{"compound": "borophosphosilicate glass with a 3:2:14 molar ratio of boron to phosphorus to silicon (model composition Si28B6P4O75)", "system": "reaction P=O + NH3 → P(NH2)-OH of one molecule with one P=O bond, for a typical P=O bond of 1.45 Å, d(P–O) = 1.45, 1.56, 1.57, 1.58 Å at the attacked P, doubly bonded O coordinated to 1 P", "method": "r2SCAN+rVV10", "remark": "this method missed its lab check on reaction energies; the glass is a bond-switching model", "ΔGr (T = 25 °C, pi = 1 bar for every gas) [eV]": 1.15, "ΔGr (T = 400 °C, pi = 1 bar for every gas) [eV]": 1.78, "ΔGr (T = 900 °C, pi = 1 bar for every gas) [eV]": 2.58}
{"compound": "a-Si:H with C_H = 10 at.% (simulation cell: H12Si108)", "system": "reaction Si-H + HF → Si-F + H2 of one molecule with one Si-H bond, at one 1.49 Å bond picked for a low transition state, with the attacked Si bonded to H at 1.49, H at 1.49, Si at 2.30 and Si at 2.30 Å, and the leaving H to Si at 1.49 Å, the 1st of 2 such", "method": "r2SCAN+rVV10", "remark": "this method missed its lab check on reaction energies; a learned potential made the glass; some cells of the glass have a lower form", "ΔGr (byproduct removed to the gas phase, T = 25 °C, pi = 1 bar for every gas) [eV]": -1.06, "ΔGr (byproduct removed to the gas phase, T = 400 °C, pi = 1 bar for every gas) [eV]": -0.98, "ΔGr (byproduct removed to the gas phase, T = 900 °C, pi = 1 bar for every gas) [eV]": -0.91}
{"compound": "a-SiN:H ([H] = 20 at.%, cell composition Si44N62H26)", "system": "reaction Si-N + CH3OH → Si-OCH3 + H-N of one molecule with one Si-N bond, reaction at one typical 1.76 Å bond, where the attacked Si has 4 N ligands and the departing N binds 1 H and 2 Si at 103° and 121° to that bond", "method": "r2SCAN+rVV10", "remark": "this method missed its lab check on reaction energies; the glass is a bond-switching model; the attacked bond doesn't fully break", "ΔGr (T = 25 °C, pi = 1 bar for every gas) [eV]": 2.61, "ΔGr (T = 400 °C, pi = 1 bar for every gas) [eV]": 3.43, "ΔGr (T = 900 °C, pi = 1 bar for every gas) [eV]": 4.49}
{"compound": "amorphous organosilicate dielectric (SiCOH) averaging 0.33 methyl groups per silicon atom (simulated as Si30C10O55H30)", "system": "reaction Si-O + HCl → Si-Cl + H-O of one molecule with one Si-O bond, attack at the Si of one SiO4 unit, 1.62 Å bond taken as typical, leaving O shared by 2 Si with a bridging angle of 132°", "method": "r2SCAN+rVV10", "remark": "this method missed its lab check on reaction energies; the glass is a bond-switching model", "ΔGr (T = 25 °C, pi = 1 bar for every gas) [eV]": 1.10, "ΔGr (T = 400 °C, pi = 1 bar for every gas) [eV]": 1.64, "ΔGr (T = 900 °C, pi = 1 bar for every gas) [eV]": 2.32}
{"compound": "amorphous SiOC (9 at.% C, no H, modeled as Si42C10O64)", "system": "reaction Si-O + NH3 → Si-NH2 + H-O of one molecule with one Si-O bond, attack at the Si of one SiO4 unit, 1.61 Å bond taken as typical, leaving O shared by 2 Si with a bridging angle of 122°", "method": "r2SCAN+rVV10", "remark": "this method missed its lab check on reaction energies; the glass is a bond-switching model; other bonds change too", "ΔGr (T = 25 °C, pi = 1 bar for every gas) [eV]": 1.49, "ΔGr (T = 400 °C, pi = 1 bar for every gas) [eV]": 2.10, "ΔGr (T = 900 °C, pi = 1 bar for every gas) [eV]": 2.86}
{"compound": "a-AlN", "system": "reaction Al-N + NH3 → Al-NH2 + H-N of one molecule with one Al-N bond, at one 2.06 Å bond picked as typical, with the attacked Al bonded to 4 N, and the leaving N to 5 Al at angles of 90°, 96°, 110° and 154° to the bond", "method": "r2SCAN+rVV10", "remark": "this method missed its lab check on reaction energies; a learned potential made the glass; other bonds change too; the search is unsure in glasses with a metal; the molecule falls apart with no barrier; includes a lasting rearrangement of the glass", "ΔGr (T = 25 °C, pi = 1 bar for every gas) [eV]": 3.74, "ΔGr (T = 400 °C, pi = 1 bar for every gas) [eV]": 4.46, "ΔGr (T = 900 °C, pi = 1 bar for every gas) [eV]": 5.41}
{"compound": "SiOₓ (amorphous, x = 1.5, cell formula Si44O66)", "system": "reaction Si-O + HF → Si-F + H-O of one molecule with one Si-O bond, cleavage of one 1.66 Å bond selected for a low-lying TS, attacked Si coordinated to 3 O and 1 Si, departing O to 2 Si, bond angle 121° at that O", "method": "r2SCAN+rVV10", "remark": "this method missed its lab check on reaction energies; the glass is a bond-switching model", "ΔGr (T = 25 °C, pi = 1 bar for every gas) [eV]": 0.08, "ΔGr (T = 400 °C, pi = 1 bar for every gas) [eV]": 0.63, "ΔGr (T = 900 °C, pi = 1 bar for every gas) [eV]": 1.32}
{"compound": "P-doped silica glass (PSG, atomic P/Si = 1/8, Si32P4O74 supercell)", "system": "reaction Si-O + H2 → Si-H + H-O of one molecule with one Si-O bond, at one Si–O–Si linkage of 156°, 1.63 Å breaking bond selected for a low-energy final state, target Si bonded to 4 O, leaving O to 2 Si", "method": "r2SCAN+rVV10", "remark": "this method missed its lab check on reaction energies; the glass is a bond-switching model", "ΔGr (T = 25 °C, pi = 1 bar for every gas) [eV]": 1.05, "ΔGr (T = 400 °C, pi = 1 bar for every gas) [eV]": 1.52, "ΔGr (T = 900 °C, pi = 1 bar for every gas) [eV]": 2.15}
{"compound": "p-OSG (SiCOH) with 2 CH3 per 3 Si (cell composition Si27C18O45H54)", "system": "reaction Si-CH3 + NH3 → Si-NH2 + CH4 of one molecule with one Si-CH3 bond, attack on Si bonded to 3 O and 1 C, cleaving one 1.84 Å bond to C that carries 3 H and 1 Si, at 109°, 112° and 112° to that bond, site chosen for low TS energy", "method": "r2SCAN+rVV10", "remark": "this method missed its lab check on reaction energies; the glass is a bond-switching model", "ΔGr (byproduct removed to the gas phase, T = 25 °C, pi = 1 bar for every gas) [eV]": -0.68, "ΔGr (byproduct removed to the gas phase, T = 400 °C, pi = 1 bar for every gas) [eV]": -0.64, "ΔGr (byproduct removed to the gas phase, T = 900 °C, pi = 1 bar for every gas) [eV]": -0.59}
{"compound": "H-containing amorphous SiOCN (11 at.% H, simulated as Si40O40N18C10H14)", "system": "reaction Si-O + HF → Si-F + H-O of one molecule with one Si-O bond, at a representative 1.63 Å Si–O bond, attacked Si coordinated by 2 O, 1 N and 1 C, leaving O by 2 Si, Si–O–Si angle 126°", "method": "r2SCAN+rVV10", "remark": "this method missed its lab check on reaction energies; the glass is a bond-switching model; the attacked bond doesn't fully break", "ΔGr (T = 25 °C, pi = 1 bar for every gas) [eV]": 1.00, "ΔGr (T = 400 °C, pi = 1 bar for every gas) [eV]": 1.58, "ΔGr (T = 900 °C, pi = 1 bar for every gas) [eV]": 2.35}
{"compound": "a-Zr2Al2O7", "system": "reaction Zr-O + HF → Zr-F + H-O of one molecule with one Zr-O bond, one bond selected for low product energy, r = 2.22 Å, CN(attacked Zr) = 7 O, CN(leaving O) = 3 Zr, angles to the bond at the leaving atom 87° and 104°", "method": "r2SCAN+rVV10", "remark": "this method missed its lab check on reaction energies; a learned potential made the glass; other bonds change too; the search is unsure in glasses with a metal; the molecule splits at another bond first", "ΔGr (T = 25 °C, pi = 1 bar for every gas) [eV]": -0.98, "ΔGr (T = 400 °C, pi = 1 bar for every gas) [eV]": -0.37, "ΔGr (T = 900 °C, pi = 1 bar for every gas) [eV]": 0.43}
{"compound": "hydrogenated amorphous silicon carbonitride (a-SiCN:H, 21 at.% H, Si46N32C26H28 cell)", "system": "reaction Si-C + H2O → Si-OH + H-C of one molecule with one Si-C bond, one representative bond, r = 2.08 Å, attacked atom Si (neighbors H ×1, N ×1, C ×2), leaving atom C (neighbors H ×1, Si ×3, angles to the bond 93°/120°/138°)", "method": "r2SCAN+rVV10", "remark": "this method missed its lab check on reaction energies; the glass is a bond-switching model; other bonds change too; this glass's gap and easiest reactions may be those of defects", "ΔGr (T = 25 °C, pi = 1 bar for every gas) [eV]": -0.50, "ΔGr (T = 400 °C, pi = 1 bar for every gas) [eV]": 0.16, "ΔGr (T = 900 °C, pi = 1 bar for every gas) [eV]": 1.02}